Computed values

According to r²SCAN, migration of the iodine interstitial in W (tungsten) (Pm-3n) (highest TS for 3D diffusion, I coordination: 10 W, off-lattice host W) has a shortest I-W distance of 2.31 Å, a distance of I from the nearest ideal W site (a vacated one) of 1.19 Å and a length of I's hop of 1.62 Å.